Simulation summary

an isolated neutral Sn–Pb atom pair (lowest-energy state found, with respect to the isolated atoms) was studied in scalar-relativistic Hartree-Fock (remark: not checked against measurements), where its interaction potential at an internuclear distance of 0.4 Å equals 8885.7 eV, its interaction potential at an internuclear distance of 0.45 Å equals 6238.4 eV, its interaction potential at an internuclear distance of 0.5 Å equals 4538.5 eV, its interaction potential at an internuclear distance of 0.6 Å equals 2570.2 eV, its interaction potential at an internuclear distance of 0.7 Å equals 1500.4 eV and its interaction potential at an internuclear distance of 0.8 Å equals 905.8 eV.